Within HSE, tetragonal ordered NaSrZn0.5Hg0.5Bi (space group P-4m2) (3 + 3 superlattice) is found to have an electron band mass of 0.18 m_0.
Within GGA-PBEsol, cubic intermetallic TaCo2Al (space group Fm-3m) is found to have an atomic volume of 12.8 Å³ per atom.
monoclinic KBiSTe (space group P21/m) was studied in HSE, where its theoretical band gap equals 1.71 eV.
Within PBEsol+DMFT, tetragonal intermetallic ScCo2Al2 (space group I4/mmm) is found to have a theoretical band gap of 0.00 eV.
W2B3 (space group Cmcm) was studied in WC, where its average DOS within approximately ±0.4 eV of the Fermi level equals 0.389 states/eV per atom.
Within mBEEF, orthorhombic intermetallic PdAuSn8 (space group C222) (1 + 1 superlattice) (remark: doubtful: it includes the strain energy of another functional's geometry) is found to have a formation enthalpy of -0.16 eV per atom.
A sheet of Pb2Bi2S5 (two layers, turned 180°, S over S) was studied in r²SCAN+rVV10, where its lattice parameter a equals 4.081 angstrom, its average nearest-neighbor distance equals 2.850 angstrom, its thickness between the outermost atoms equals 30.83 angstrom and its center-to-center interlayer distance equals 17.26 angstrom.
orthorhombic ordered CrCoAl0.5Ga0.5 (space group Amm2) (1 + 1 superlattice) was studied in MACE-MPA-0 (machine-learned potential), where its formation enthalpy equals -0.10 eV per atom.
tetragonal barium silver germanide BaAg2Ge2 (space group I4/mmm) was studied in PET-MAD-S 1.6 (machine-learned potential), where its formation enthalpy equals -0.37 eV per atom.
monoclinic ordered Ba0.25Sr0.5Ca0.25Ir (space group Pm) (1 + 1 superlattice) was studied in PET-OMAD-S (machine-learned potential), where its Debye temperature ΘD from the average sound velocity equals 185.3 K.
trigonal ordered Ga0.5Al0.25In0.25Se0.5S0.5 (space group P3m1) (1 + 1 superlattice) was studied in rev-vdW-DF2, where its formation enthalpy equals -0.67 eV per atom.
monoclinic AgAl2S3Br (space group Cm) was studied in r²SCAN (remark: doubtful), where its directionally averaged hole effective mass (harmonic mean) equals 1.537 m_0.